{"formula": "HgBr2", "case": "sheet", "xc": "GGA-PBEsol", "theoretical band gap [eV]": 2.15}
{"formula": "rutile-type ZrO2", "sg": "P4_2/mnm", "case": "(001) in-plane biaxial strain of -0.5%", "measured": "ZrO2 (phase not stated): static permittivity 25 (gate dielectric)", "xc": "GGA-PBEsol", "static dielectric constant": 35.0}
{"formula": "TlPbI2Br", "sg": "P4/mmm", "case": "pressure: 3 GPa", "xc": "PET-MAD-S 1.6 (machine-learned potential)", "volume [Å³/atom]": 40.9}
{"formula": "SnZrS2", "sg": "R-3m", "case": "pressure: 0.5 GPa", "xc": "GGA-PBEsol", "lattice constant a [Å]": 3.455, "lattice constant c [Å]": 24.71, "density [g/cm³]": 5.345, "mean distance to the nearest neighbour [Å]": 2.719, "shortest distance from S to its first shell of neighbours [Å]": 2.554, "longest distance from S to its first shell of neighbours [Å]": 2.554}
{"formula": "InGaN2", "sg": "P-4m2", "case": "-0.5% biaxial strain in the (001) plane", "xc": "GGA-PBEsol", "volume [Å³/atom]": 13.3}
{"formula": "Ti3W4", "sg": "Fmmm", "case": "-1.6% uniaxial strain along [001]", "xc": "GGA-PBEsol", "density of states within about 0.2 eV of the Fermi level [states/eV per atom]": 1.199}
{"formula": "HfSnS2Se2", "case": "two-dimensional (2D) nanosheet, uniaxial ε = +1% along the shortest lattice translation", "xc": "HSEsol", "theoretical smallest direct gap [eV]": 1.014}
{"formula": "Pb2HfSnO6", "sg": "Pmm2", "xc": "HSE06", "theoretical band gap [eV]": 3.47}